Computed values

| formula | symmetry | case | functional | remark | result |
|---|---|---|---|---|---|
| wurtzite OZn | - | complex formed by a Li interstitial defect and a Mg atom occupying a Zn lattice site, charge +1, Cs symmetry, local vibrational mode: the highest of 5 | r2SCAN | may lie within the host's longitudinal optical band | angle of the motion from the c axis (for the defect's Li) 88 degrees |
| wurtzite GaN | P63mc | P on N's site next to interstitial N, charge +1, C1 symmetry, local vibrational mode: the 2nd highest of 6 found about its light atoms | r2SCAN | may lie within the host's longitudinal optical band | angle of the motion from the c axis (for the defect's N) 45 degrees |